Computed values

KLa2NbO6 (space group C2/m), +3% biaxial strain in the (010) plane, other dimensions held; r2SCAN+D3(BJ); strain energy: 18.99 meV/atom; avg. in-plane stress (+ = tension): 5.862 GPa
Ca2 Ga1 In3 Te8 (space group Pm), +3.6% isotropic strain within the (010) plane; PET-OMat-S (machine-learned potential); strain energy: 13.31 meV/atom; avg. in-plane stress (+ = tension): 1.535 GPa
ordered Sc₀.₂₅Al₀.₇₅N (space group P3m1), -3% isotropic strain within the (0001) plane; SevenNet-l3i5 (machine-learned potential); strain energy: 23.80 meV/atom; avg. in-plane stress (+ = tension): -11.44 GPa
Cs3 P1 S3 (space group R3m), -1.5% uniaxial strain parallel to [1-100]; BLYP (remark: doubtful: it relaxed to a cell whose proportions differ from the given one's by over 8%); strain energy: 0.094 meV/atom; stress along the uniaxial loading direction (positive for tension): -0.089 GPa
Sn2Ge2SSe3 (space group Pm), +1% biaxial strain in the (001) plane; rVV10; strain energy: 1.231 meV/atom; avg. in-plane stress (+ = tension): 0.737 GPa
As1 La2 Nb1 O8 (space group I-4m2), +2% (100) biaxial strain, out-of-plane dimension fixed; PBEsol; strain energy: 11.29 meV/atom; avg. in-plane stress (+ = tension): 5.508 GPa
B35 FeGe, +3% (10-10) biaxial strain, out-of-plane dimension fixed; MACE-MPA-0 (machine-learned potential); strain energy: 21.21 meV/atom; avg. in-plane stress (+ = tension): 7.171 GPa
ordered Mg₀.₅Zn₀.₅O (space group Pmmn), +2% isotropic strain within the (100) plane; r²SCAN; strain energy: 8.246 meV/atom; avg. in-plane stress (+ = tension): 6.909 GPa